[r²SCAN with hybrid band edges] amorphous B0.6Ba0.4O1.3 on GaN (remark: a learned potential made the glass; this method failed a lab check: barrier for electrons): conduction band discontinuity (B0.6Ba0.4O1.3 relative to GaN) = 2.476 eV
[r²SCAN+rVV10 with HSE06 band edges] antiperovskite K3OI(100)/tetragonal AlInP2(100) [zincblende (110)]: VBO (K3OI − AlInP2) = 0.57 eV, CBO (K3OI − AlInP2) = 0.74 eV
[a dielectric-dependent hybrid+SOC] LaAl0.5Lu0.5O3/NaTaO3 on SrTiO3(001): VBO (LaAl0.5Lu0.5O3 − NaTaO3) = 0.411 eV, calculated Eg(LaAl0.5Lu0.5O3) = 6.658 eV, calculated Eg(NaTaO3) = 4.452 eV
[r²SCAN] Cd3Lu on amorphous HfO2 (remark: a learned potential made the glass): Φm,vac (separated metal slab) = 3.355 eV, ideal work of separation with unrelaxed surfaces = 2.216 J/m²
[r²SCAN] germanium(111) covered by diiridium phosphide: interfacial energy σ = 0.77 J/m²
[r²SCAN+rVV10 with HSE06 band edges] rhombohedral magnesium cyanamide (01-12)/cubic magnesium ditelluride (100): VBO (MgCN2 − MgTe2) = -1.74 eV, CBO (MgCN2 − MgTe2) = 1.55 eV
[r²SCAN] Sb in place of Si at the interface of SiO2 on Si(001), rough model, 0.84×10¹⁴ per cm² (remark: includes band bending; an idealized interface; this method failed its lab check): ΔV_dopant (electron energy, SiO2 − Si) = -0.37 eV
[r²SCAN+rVV10] rhombohedral RbLaS2(0001) covered by β-WP2(111) (remark: this method failed a lab check: work of separation): work of separation (WoS) = 0.28 J/m²
[r²SCAN+rVV10] monolayer bismuth telluride in contact with hafnium nitride (100): work of separation without relaxation = 1.307 J/m², interface distance d = 2.92 Å, work function Φ of the contact = 2.272 eV, vacuum-level shift ΔE_vac upon sheet adsorption = 1.770 eV
[r²SCAN] β-Ga2O3(100) covered by PtPb4: interfacial energy σ = 0.86 J/m²
[r²SCAN+rVV10] Rh(111) on MgGa2O4(001) (spinel structure) (remark: this method failed a lab check: a work of adhesion's change between two substrates): interfacial cleavage energy = 1.11 J/m², effective work of adhesion min(W_sep, 2γ_metal) = 1.11 J/m², θc = 126 degrees
[r²SCAN+rVV10] gold(111)/polar orthorhombic hafnia-structured zirconia(100): interface spacing = 2.30 Å
[r²SCAN+rVV10] kesterite Cu2ZnGeTe4(100) covered by rocksaline MgMoN2(10-12): work of separation (WoS) = 1.11 J/m², shortest interfacial contact distance = 1.87 Å, interface dipole barrier = -0.19 eV
[r²SCAN+rVV10] tetragonal lanthanum oxyfluoride (101) covered by cubic nickel monoaluminide (110) (remark: this method failed a lab check: work of separation): work of separation (WoS) = 1.08 J/m²
[r²SCAN] germanium replacing silicon at the interface between Ti5Si3(0001) and Si(111), 1.95×10¹⁴ per cm² (remark: another sort of site lies lower; the contact is strongly strained; an idealized interface; this method failed its lab check): interstitial energy in the Ti5Si3 interior with respect to the main interface site = -0.73 eV, E(Si site, bulk Ti5Si3) − E(main interface site) = 0.13 eV
[r²SCAN] zirconia with a Be3Co overlayer (remark: a learned potential made the glass): Φm,vac (separated metal slab) = 3.971 eV, ideal work of separation with unrelaxed surfaces = 3.176 J/m²